Computed values

According to HSE06, Ga on the As site paired with an As vacancy defect (Ga_As–Vac_As) in cubic GaAs (charge 0, spin 1/2, about C1 symmetry, nucleus: As with 4 Ga at 2.45 to 2.50 Å, 4.12 Å from the atom with the most spin) (remark: the isotropic part lacks core polarization; in a test radical the isotropic part was over 25% off the all-electron value) has a principal ⁷⁵As hyperfine value (smallest in size) of 41.9 MHz, a principal ⁷⁵As hyperfine value (middle in size) of 44.2 MHz and a principal ⁷⁵As hyperfine value (largest in size) of 111 MHz.